Relaxed structures from a DFT study of these cases:
- MoCl5 adsorbed on a full inhibitor layer of phenylphosphonic acid (bound by PhPO3H2 → PC6H6O3* + ½ H2; 2.0 per nm²) on bare W(110)
- the reaction [C6H5O3P]H* + MoCl5 → [C6H5O3P]MoCl4* + HCl at a full inhibitor layer of phenylphosphonic acid (bound by PhPO3H2 → PC6H6O3* + ½ H2; 2.0 per nm²) on bare W(110)
- the reaction MoCl5 → MoCl4* + Cl* at a full inhibitor layer of phenylphosphonic acid (bound by PhPO3H2 → PC6H6O3* + ½ H2; 2.0 per nm²) on bare W(110)
- MoCl5 adsorbed on a full inhibitor layer of phenylphosphonic acid (bound by PhPO3H2 → PC6H6O3* + ½ H2; 2.0 per nm²), less one molecule per cell, on bare W(110)
- the reaction MoCl5 → MoCl4* + Cl* at a full inhibitor layer of phenylphosphonic acid (bound by PhPO3H2 → PC6H6O3* + ½ H2; 2.0 per nm²), less one molecule per cell, on bare W(110)

They can include metastable forms and reference structures, such as a clean host or a free molecule. Learned potentials proposed many of the starting structures, and made any amorphous part.

A slab (C12Cl5H12MoO6P2W84), relaxed in r2SCAN+rVV10 with the first 42 atoms held:
122
Lattice="12.9382 0 0 -5.9863 11.47 0 0 0 25" pbc="T T F"
W 3.862 0.273 6
W 11.586 0.819 6
W 6.373 1.365 6
W 1.159 1.912 6
W 8.883 2.458 6
W 3.669 3.004 6
W -1.545 3.55 6
W 6.179 4.096 6
W 0.965 4.643 6
W 8.69 5.189 6
W 3.476 5.735 6
W -1.738 6.281 6
W 5.986 6.827 6
W 0.772 7.374 6
W 8.497 7.92 6
W 3.283 8.466 6
W -1.931 9.012 6
W 5.793 9.558 6
W 0.579 10.104 6
W -4.635 10.651 6
W 3.09 11.197 6
W 0 0 8.235
W 7.724 0.546 8.235
W 2.51 1.092 8.235
W 10.235 1.639 8.235
W 5.021 2.185 8.235
W -0.193 2.731 8.235
W 7.531 3.277 8.235
W 2.317 3.823 8.235
W 10.042 4.37 8.235
W 4.828 4.916 8.235
W -0.386 5.462 8.235
W 7.338 6.008 8.235
W 2.124 6.554 8.235
W -3.09 7.101 8.235
W 4.635 7.647 8.235
W -0.579 8.193 8.235
W 7.145 8.739 8.235
W 1.931 9.285 8.235
W -3.283 9.832 8.235
W 4.441 10.378 8.235
W -0.772 10.924 8.235
W 8.873 2.45 10.448
W 5.769 9.567 10.444
W 3.85 0.251 10.464
W 11.595 0.831 10.474
W 6.351 1.365 10.472
W 1.159 1.924 10.483
W 3.677 2.986 10.472
W -1.565 3.541 10.461
W 6.184 4.107 10.462
W 0.951 4.636 10.467
W 8.68 5.184 10.484
W 3.478 5.723 10.451
W -1.726 6.266 10.457
W 5.986 6.819 10.482
W 0.779 7.384 10.469
W 8.497 7.921 10.478
W 3.284 8.445 10.466
W -1.919 9.017 10.476
W 0.591 10.109 10.477
W -4.631 10.663 10.474
W 3.092 11.179 10.466
W -0.009 0.047 12.603
W 4.986 2.126 12.568
W 10.014 4.362 12.624
W -0.445 5.408 12.604
W 4.646 7.632 12.637
W -0.538 8.212 12.587
W 7.118 8.743 12.649
W 4.432 10.304 12.616
W 7.697 0.503 12.658
W 10.193 1.659 12.683
W 7.523 3.266 12.711
W 2.302 3.79 12.667
W 4.824 4.911 12.709
W 2.154 6.535 12.687
W -3.08 7.08 12.673
W -3.285 9.805 12.724
W 2.468 1.072 12.756
W -0.23 2.718 12.776
W 7.382 6.031 12.766
W 1.935 9.246 12.77
W -0.775 10.87 12.757
C 9.176 3.091 14.621
C 3.853 6.355 14.616
Cl -1.138 6.951 14.629
C 7.039 1.843 14.712
Mo 8.372 8.088 14.689
Cl 6.001 10.666 14.691
C 7.758 0.585 14.821
C 9.21 0.637 14.768
O 2.262 1.244 14.816
O 0.021 2.603 14.83
C 2.341 3.899 14.838
C 3.796 3.886 14.757
C 1.681 5.201 14.761
O 1.723 9.402 14.832
O -0.523 10.764 14.824
C 9.943 1.864 14.857
C 7.728 3.085 14.86
C 4.556 5.091 14.868
C 2.411 6.432 14.859
H 4.418 7.251 14.942
H 6 1.806 15.04
H 9.682 4.018 14.952
H 4.264 2.963 15.097
H 0.65 5.207 15.096
Cl -3.166 9.917 15.146
H 3.715 11.207 15.111
Cl 7.516 5.988 15.222
P 1.476 2.464 15.316
P 0.923 10.623 15.315
H 10.881 1.9 15.396
H 1.991 7.276 15.39
H 7.274 3.827 15.493
H 5.439 5.098 15.484
O 1.435 2.352 16.897
Cl 7.6 8.542 16.932
O 0.861 10.535 16.898
H 1.296 1.451 17.216
H 0.033 10.175 17.234
